First-principles data

When La₂AgAuSi₂ (space group C2/m, No. 12) is calculated with PET-OMAD-S (machine-learned potential) (remark: doubtful: the cell and its end members may not have kept one structure), the energy of mixing from LaAuSi and LaAgSi in the P63/mmc structure is 2.063 meV/atom.